DFT results

compound & space group & case & functional & remark & result \\
\hline
GeMg2N4Si & No. 7 & - & WC & - & calculated electronic band gap 3.4 eV \\
Bi2CaMg2 & - & film, in (11-20) orientation,, ~10 Å thick, outermost Bi replaced by As & DFT-HSE06 & - & electron affinity χ 3.0 eV \\
Ge6Ni7Zr4 & No. 229 & - & DFT-PBEsol & - & DOS near EF (about ±0.4 eV) 0.776 states/eV per atom \\
InN3ScY & No. 156 & - & DFT-PBE & - & calculated maximum gap around the Fermi energy 1.192 eV; calculated HOMO-LUMO energy gap ΔEHL 1.192 eV \\
AgFSeSr & No. 129 & (100)-oriented surface, d_slab = 10.5 Å & DFT-PBEsol & - & calculated direct band gap 0.623 eV \\
InSbTe3 & No. 160 & isolated sheet, number of layers: 3 & PBE+D3(BJ) & doubtful & DOS near EF (about ±0.2 eV) 0.157 states/eV per atom \\
rhombohedral AlBiO3 & - & - & DFT-PBE & - & calculated maximum gap around the Fermi energy 2.710 eV; calculated HOMO-LUMO energy gap ΔEHL 2.710 eV \\
ordered RuGe0.25Si0.75 & No. 146 & neutral ruthenium-on-germanium antisite (Ru_Ge), 32-atom cell, chemical potentials of the pure elements & DFT-r2SCAN & doubtful: it includes the strain energy of another functional's geometry & defect formation energy 2.3 eV \\
CrN2Ti & No. 123 & - & DFT-PBEsol & - & cell length a 2.940 Å; c lattice constant 4.133 Å; density 5.943 g/cm^3; average nearest-neighbor distance 2.067 Å; shortest interatomic distance d_min 2.067 Å \\
ordered InAs0.5Sb0.5 & No. 31 & (100)-oriented surface, d_slab = 4.5 Å & rev-vdW-DF2 & - & ionization energy 5.1 eV \\
AlAs5Ga2In2 & No. 8 & indium-site zinc (Zn_In) (site 1 of 2), site fraction 1/6 & PET-MAD-S 1.6 (machine-learned potential) & - & substitutional energy 0.3 eV \\
SeTeW & No. 160 & isolated sheet, 1 layer thick & PBE0@PBE & doubtful & electron affinity χ 3.3 eV \\
ordered Ge0.9375Si0.0625 & No. 156 & neutral vacancy on the germanium sublattice (V_Ge) (site 3 of 15), 48-atom supercell & DFT-PBE & - & average outward displacement of the defect's nearest neighbors -0.316 Å; maximum atomic displacement in the host lattice 0.410 Å \\
CaMgC2N4 & C2/m & - & DFT-PBEsol & - & atomic volume 13 Å3/atom \\
Mo2S5Se3W2 & No. 6 & neutral molybdenum-on-tungsten antisite (Mo_W) (next to 4 S and 2 Se), 24-atom cell, chemical potentials of the pure elements & PBE+D3(BJ) & - & defect formation energy -0.2 eV \\
Cd6SSe2Te3 & No. 156 & neutral selenium-on-tellurium antisite (Se_Te) (site 3 of 3), 36-atom supercell & WC & - & calculated HOMO-LUMO energy gap ΔEHL 0.069 eV \\